Simulation summary

Within rev-vdW-DF2, NH-precovered Mo(110) (7.1 NH per nm²) with adsorbed NH2 (slab area 1.12 × 10⁻¹⁴ cm² per cell) (remark: the layer has a lower arrangement that the search missed; the search may have missed a lower arrangement of the layer) is found to have a shortest N-Mo distance (adsorbate N, surface Mo) of 2.16 angstrom and a longest nitrogen-hydrogen bond length in the adsorbate of 1.03 angstrom.